* Ge(111) bearing one H per top Ge atom, following adsorption of 2.4 HCl per nm², surface unit cell of 1.25 nm²: r2SCAN+rVV10 (remark: a rebuilt layer, which a real surface needn't reach; from a provisional projection) mean Cl-Ge ICOHP for added Cl bonded to 1 Ge -5.94 eV, ICOBI bond index of the Cl–Ge bonds, averaged over added Cl with Ge coordination number 1 0.85